Calculated properties

With DFT-HSE06, we obtain for interstitial platinum (Pt_i) diffusion in diamond-cubic carbon (neutral) a migration energy barrier for 3D percolation of 4.65 eV.
With DFT-r2SCAN, we obtain for a magnesium atom occupying a hafnium lattice site complexed with a scandium atom occupying a hafnium lattice site (Mg_Hf–Sc_Hf) in polar orthorhombic hafnium(IV) oxide (Pca2_1) (remark: the host may rearrange around Mg_Hf(0)) an Eb for (Mg_Hf-Sc_Hf)⁻¹ from Mg_Hf⁰ + Sc_Hf⁻¹ (positive if bound) of 0.77 eV.
Calculations on a copper vacancy (V_Cu) in CuGeAsS (R3m) (in the growth that favours it most) with r2SCAN with HSE06 band edges yield a defect formation energy at mid-gap of 0.57 eV.
With r2SCAN+rVV10, we obtain for Sn2TeS3 (C2/m) an E_form of -0.40 eV per atom.
With DFT-HSE06, we obtain for C8H6CdCl2N4 (Cmcm) a calculated Eg (monolayer) of 1.92 eV.
Calculations on the (001) tetragonal perovskite strontium tin oxide surface (SrO-terminated, with SnO2 beneath and, on the other side, SnO2-terminated, with SrO beneath) with DFT-r2SCAN yield an averaged surface energy E_surf of 1.30 J/m2, an energy of filled surface states above the top of the valence band of 0.16 eV, an unoccupied surface-state depth (Ec − Ess) of 0.81 eV and a mean tensile surface stress τ (in-plane average) of 1.9 N/m.
Calculations on the (100) C11H10Cl2CuIN2S2 surface (P-1) (Cl-terminated, with H beneath) with r2SCAN+rVV10 yield a vertical relaxation of surface chlorine (negative towards the centre of the slab) of 0.06 Å.
With r2SCAN with HSE06 band edges, we obtain for Ga on Ge's site in GeTa2O6 (Cc) a zero-phonon line (ZPL) for hole capture at q = -1 of 1.73 eV, a reorganisation energy λ for hole capture by a centre of charge -1 of 1.27 eV, an average phonon energy for hole capture in charge state -1 of 42 meV, a lower bound to the Huang-Rhys S factor for hole capture at a centre in charge state -1 of 30.1 and a classical nonradiative hole-trapping barrier (defect charge -1 before capture) of 0.04 eV.
Calculations on the (211) surface of beta-HgS (F-43m) (ending in HgS over HgS) with r2SCAN+rVV10 yield an averaged surface energy E_surf of 0.35 J/m2 and a mean tensile surface stress τ (in-plane average) of 0.3 N/m.
With DFT-HSE06, we obtain for an arsenic atom occupying a nitrogen lattice site complexed with a magnesium atom occupying a gallium lattice site (As_N–Mg_Ga) in gallium mononitride (remark: As_N–Mg_Ga can rearrange into a lower defect) a metastable trap level Et − Ev (+2/+1) of 0.29 eV, a metastable trap depth Ec − Et (+2/+1) of 2.91 eV, a metastable trap level Et − Ev (+1/0) of 0.43 eV and a metastable donor ionization energy (+1/0) of 2.76 eV.
Calculations on the (201) BaPd2Se4 surface (P2_1/m) (terminated by 3 Se, with BaPdSe beneath) with r2SCAN+rVV10 yield a WF of 5.02 eV.
Calculations on the (110) face of SrAlO(BO3) (Pccn) (O-terminated, with O and Al beneath, from the bulk band edges) with DFT-r2SCAN yield an IP of 7.43 eV.
Calculations on the (10-10) Gd3ZnAlS7 surface (P6_3) (terminated by half a layer of Zn, with S beneath) with DFT-r2SCAN yield a vertical relaxation of surface zinc (negative towards the centre of the slab) of -0.62 Å.
With DFT-r2SCAN, we obtain for a neutral germanium vacancy (V_Ge) in ZrPdGe (Pnma) (Ge-rich) an unrelaxed defect formation energy of 3.60 eV and a ΔM_net of 0.0 Bohr magnetons.
Calculations on O vacancy in epsilon-Ag2V4O11 (C2/m) (site 4i at 0.18 0 0.02) with DD-RSH-CAM (remark: further charges may be stable) yield a trap level Et − Ev (+2/+1) of 0.69 eV and a trap depth Ec − Et (+2/+1) of 2.13 eV.
With DD-RSH-CAM, we obtain for a nitrogen vacancy (V_N) in Ga7BN8 (Cm) (site 4b at 0.08 0.28 0.53) (remark: further charges may be stable) a FWHM at 300 K of the luminescence from electron capture by a centre of charge +2 of 0.61 eV.
With DFT-r2SCAN, we obtain for the (112) InAlP2 surface (P-4m2) (P-terminated, with InAl beneath) a surface energy γ of 0.85 J/m2.
Calculations on interstitial H in RuSbS (P21/c) with DFT-HSE06 yield a trap level Et − Ev (+1/0) of 1.07 eV, a donor ionization energy (+1/0) of 0.47 eV, an acceptor ionization energy (0/−1) of 1.17 eV and a trap depth Ec − Et (0/−1) of 0.37 eV.
With r2SCAN with HSE06 band edges, we obtain for S on F's site in La3Mo4O16F (P-1) (remark: further charges may be stable) a 300 K emission peak width (FWHM) for capture of a VBM hole by the -1 charge state of 0.57 eV.
With DD-RSH-CAM, we obtain for C vacancy in Cs2PtC2 (P-3m1) a trap level Et − Ev (+2/+1) of 0.27 eV, a trap depth Ec − Et (+2/+1) of 2.28 eV, a trap level Et − Ev (+1/0) of 1.14 eV, a donor ionization energy (+1/0) of 1.41 eV, an acceptor ionization energy (0/−1) of 2.50 eV and a trap depth Ec − Et (0/−1) of 0.05 eV.
Calculations on the (100) gamma-lithium tetrathiophosphate surface (Li-terminated, with S beneath) with DFT-r2SCAN yield a vertical relaxation of surface lithium (negative towards the centre of the slab) of -0.68 Å.
With DFT-r2SCAN, we obtain for the (10-10) face of breithauptite (nickel monoantimonide) (Sb-terminated, with 2 Ni beneath) a surface energy γ of 0.88 J/m2.
Calculations on an oxygen vacancy (V_O) in NaBa4Sb3O12 (Im-3m) (site 12d at 0.25 0 0.5, in the growth that favours it most) with r2SCAN with HSE06 band edges yield a defect formation energy of the +2 charge state for EF at the valence band edge of -3.63 eV.
With DFT-HSE06, we obtain for the (11-1) surface of BaAuSbTe3 (P21/m) (ending in 2 Te over Au, from the bulk band edges) an IP of 4.86 eV.
Calculations on the (100) Ba4In2Te2S5 surface (P4/mbm) (terminated by Ba (out of BaS2), with Te, 2 S (out of BaS2) and Ba2In2S beneath) with r2SCAN+rVV10 yield a half the trace of the surface stress tensor (tensile positive) of 0.4 N/m.
With r2SCAN with HSE06 band edges, we obtain for a scandium atom occupying a magnesium lattice site (Sc_Mg) in Mg2(SeO3)F2 (Pnma) (remark: further charges may be stable) a zero-phonon line (ZPL) for hole capture at q = -1 of 4.29 eV, a reorganisation energy λ for hole capture by a centre of charge -1 of 1.32 eV, an average phonon energy for hole capture in charge state -1 of 56 meV, a lower bound to the Huang-Rhys S factor for hole capture at a centre in charge state -1 of 23.3, a classical nonradiative hole-trapping barrier (defect charge -1 before capture) of 1.68 eV and a luminescence peak if a centre of charge -1 captures a hole radiatively of 2.98 eV.
Calculations on the (021) MnF5 surface (P2_1) (F-terminated, with half a layer of F, F, F (out of MnF), half a layer of F, Mn, half a layer of F, F, MnF3 (out of MnF4) and F beneath, from the bulk band edges) with r2SCAN+rVV10 (remark: The electron affinity lies outside the usual range, so it may be wrong) yield a conduction band minimum below the vacuum level of 9.25 eV.
Calculations on a fluorine atom occupying a bromine lattice site (F_Br) in IrTe6Br3 (R-3c) (in equilibrium with the phases into which the crystal would decompose) with r2SCAN+rVV10 with HSE06 band edges yield a defect formation energy of the 0 charge state for EF at the valence band edge of 0.54 eV.
Calculations on a single platinum impurity atom in Hf2Ga (I4/mcm) with DFT-r2SCAN (remark: it replaces Ga; with a chemical potential of -1.4 eV for the replaced atom) yield a ΔH_sol (elemental solute reference) of -2.12 eV.
With DFT-r2SCAN, we obtain for a neutral aluminum vacancy (V_Al) in chromium aluminium carbide MAX phase (P6_3/mmc) (Al-rich) an unrelaxed defect formation energy of 2.86 eV and a ΔM_net of 0.8 Bohr magnetons.
Calculations on the (0001) Ni3Sn-type Ti3In surface (Ti3In-terminated, with Ti3In beneath) with DFT-r2SCAN yield a WF of 4.28 eV.
Calculations on a tellurium vacancy (V_Te) in Cd3Te2Se (Cc) (site 4a at 0.38 0.25 0.64, in the growth that favours it most) with r2SCAN+rVV10 with HSE06 band edges (remark: further charges may be stable) yield a defect formation energy at mid-gap of 1.56 eV.